Computed values

Q: What does r2SCAN give for a neutral N monovacancy (next to 2 Cr, 1 Hf and 3 Zr) in HfZr2Cr2N5 (C2/m) (30-site supercell, all Δμ = 0 relative to the elemental phases)?
A: The defect formation energy is 3.17 eV.

Task: estimate the r2SCAN+SOC result for neutral antisite Cu on the Ti sublattice in TiPtAuCu (I-4m2) (32-site supercell, all Δμ = 0 relative to the elemental phases) (remark: doubtful: it includes the strain energy of another functional's geometry).
Answer: defect formation energy 1.31 eV